Zr3Ag (Pm-3m), neutral O interstitial, 32-atom cell, Zr-rich
functional: DFT-PBEsol
formation energy: -5.45 eV